DFT results

Q: What does SevenNet-0 (machine-learned potential) give for the (110) surface of β1-NiZn in P4/mmm (9.4 Å film)?
A: The surface energy is 1.41 J/m2.

Task: estimate the r2SCAN result for ordered Al0.5Ga0.5Sb in P-4m2, No. 115.
Answer: energy of mixing from GaSb and AlSb in the F-43m structure 4.091 meV/atom

Task: estimate the PBEsol result for HfSnO4 in Pmma.
Answer: volume 20.3 Å³/atom

Task: estimate the PBE result for Sc_Ti in ordered Hf0.5Ti0.5O2 in Pmn21, No. 31 (1/4 substitution) (remark: doubtful: it includes the strain energy of another functional's geometry).
Answer: substitution energy 1.98 eV

Q: What does PET-MAD-S 1.6 (machine-learned potential) give for Al_Si (next to 3 Hf, 2 Si and 4 Ti) in ordered Hf0.5Ti0.5Si in Pmn21, No. 31 (1/16 substitution)?
A: The substitution energy is 0.73 eV.

Q: What does AM05 give for Mn3AlC in Pm-3m, No. 221?
A: The largest spin moment on one atom is 1.356 μB.
When it is measured, the ordered moment is 1.25 μB (perovskite type, for Mn).

Q: What does r2SCAN give for a sheet of Bi4Sb4Se7STe4 (remark: doubtful: the cell and its end members may not have kept one structure)?
A: The energy of mixing from BiSbSe2Te and BiSbS2Te as such sheets is 0.675 meV/atom.

Task: estimate the HSE06 result for a neutral Zr vacancy (site 2 of 2) in Zr4CrN5 in Immm (30-atom cell).
Answer: net spin moment of the cell 8.702 μB and largest spin moment on one atom 2.699 μB

Task: estimate the r2SCAN result for the (11-20) facet of MgHgSeTe in R3m, No. 160 (t_film = 4.4 Å) (remark: doubtful: it includes the strain energy of another functional's geometry).
Answer: surface energy 0.23 J/m2

Task: estimate the GFN1-xTB (tight binding) result for SnGe3Si8 in P3m1, No. 156.
Answer: calculated gap between filled and empty levels 0.000 eV

Q: What does PBEsol give for YTiZr2 in P3m1, No. 156?
A: The density of states within about 0.4 eV of the Fermi level is 1.336 states/eV per atom.

Task: estimate the PBE result for NbMoO4 in P21/c.
Answer: volume 10.9 Å³/atom

Q: What does PBE give for Bi3As5 in R3m, No. 160?
A: The lattice constant a is 8.286 Å and the lattice constant c is 11.21 Å.

Task: estimate the PBE+D3(BJ) result for TaNbSe2Te2 in Cm, No. 8.
Answer: volume 23.3 Å³/atom

Task: estimate the PBE+D4 result for the (11-20) facet of wurtzite InP in P63mc, No. 186 (t_film = 8.4 Å).
Answer: surface energy 0.73 J/m2
Measurements on InP (F-43m) find a surface energy of 0.86 J/m² ((110) face, fracture surface energy).

Q: What does PBEsol give for Mg_Li in LiVO2 in P4/mmm, No. 123 (1/8 substitution)?
A: The density of states within about 0.4 eV of the Fermi level is 0.521 states/eV per atom, the net spin moment of the cell is 0.000 μB and the largest spin moment on one atom is 1.132 μB.